[GGA-PBEsol] hexagonal ordered CaAg₄Zn₀.₅Hg₀.₅ in P6̄m2: second-order elastic constant C33 = 148.6 GPa, second-order elastic constant C44 = 27.08 GPa, isotropic Poisson ratio (VRH) = 0.330, polycrystalline P-wave velocity = 3.833 km/s, transverse sound velocity vt of the polycrystalline aggregate = 1.931 km/s, Debye temperature from elastic constants = 236.7 K
[HSE] PdCu2Sn4 in R-3m: second-order elastic constant C33 = 131.3 GPa, second-order elastic constant C44 = 35.02 GPa, isotropic Poisson ratio (VRH) = 0.340, polycrystalline P-wave velocity = 3.820 km/s, transverse sound velocity vt of the polycrystalline aggregate = 1.882 km/s, Debye temperature from elastic constants = 229.6 K
[GGA-PBEsol] trigonal ordered Mg₁.₅Zn₀.₅SiO₄ in P3̄m1: second-order elastic constant C33 = 344.8 GPa, second-order elastic constant C44 = 70.28 GPa, isotropic Poisson ratio (VRH) = 0.323, polycrystalline P-wave velocity = 7.281 km/s, transverse sound velocity vt of the polycrystalline aggregate = 3.720 km/s, Debye temperature from elastic constants = 567.5 K
[GGA-PBEsol] tetragonal BaHfN₂ in I4̄2d: second-order elastic constant C33 = 80.59 GPa, second-order elastic constant C44 = 38.43 GPa, highest phonon frequency at q = 0 for the cell used in the calculation = 814.5 1/cm, isotropic Poisson ratio (VRH) = 0.348, polycrystalline P-wave velocity = 4.122 km/s, transverse sound velocity vt of the polycrystalline aggregate = 1.992 km/s